| Compound | System | Method | Remark | Core-level O 1s binding energy (from the vacuum level of the adsorbate-free surface, calibrated to one measured line) [eV] | Core-level O 1s binding-energy shift (relative to the substrate's own line) [eV] |
|---|---|---|---|---|---|
| α-cristobalite SiO2(101) with 4.9 single silanols per nm² | surface O atom (bonded to Si, and to Ta of the adsorbate; 0.3 Å below the adsorbate-free surface's top heavy atom) beside the adsorbed product of the step Ta-O-H* + Hf(NMe2)4 → Ta-O-Hf(NMe2)3* + HNMe2 (earlier: TaCl5 binds at O-H and loses Cl as HCl, then H2O replaces the grafted group's Cl with OH, releasing HCl (four times)), coverage 0.61 per nm² | PBEsol ΔSCF on r²SCAN+rVV10 geometries | its lab check passed, but had no case like this; the product may have lower forms | 536.68 | -1.26 |